Computed values

According to GGA-PBEsol, SnHg5Se5Te (P2/m) (at 3 GPa) has a volume of 23 Å³ per atom.
According to GGA-PBEsol, CaRuO4 (I41/amd) (-1% biaxial strain in the (001) plane) has a hole mass (harmonic mean over directions) of 2.878 m_e, a largest spin moment on one atom of 0.975 μB, an energy relative to the unstrained cell of 1.552 meV/atom and a mean in-plane stress, positive in tension of -1.426 GPa.
At the HSE06 hybrid DFT level, LiSb3O4Br2 (Amm2) (+1% biaxial strain in the (100) plane) shows a lattice constant a of 5.317 Å, a lattice constant b of 5.390 Å, a lattice constant c of 12.50 Å, a density of 5.524 g/cm³, a mean distance to the nearest neighbour of 2.349 Å and a shortest distance from Br to its first shell of neighbours of 3.245 Å.
At the MS2 level, KTaO3 (R-3) (remark: doubtful: it includes the strain energy of another functional's geometry) shows an energy relative to the Pm-3m structure of 33.53 meV/atom.
According to r2SCAN meta-GGA, CeAgCd (P-62m) (on the lattice of CeCuCd) has a density of states within about 0.2 eV of the Fermi level of 1.538 states/eV per atom.
According to HSE06 hybrid DFT, Sr3Ni (P6322) has a theoretical band gap of 0.0 eV.
At the HSE06 hybrid DFT level, Y2S2Te (I4/mmm) shows a theoretical band gap of 1.4 eV.
According to r2SCAN meta-GGA, D019 MoCo3 (-3% uniaxial strain along [1-100], other dimensions held) has a density of states within about 0.2 eV of the Fermi level of 0.649 states/eV per atom, a spin polarisation near the Fermi level of 18.67 % and a largest spin moment on one atom of 0.725 μB.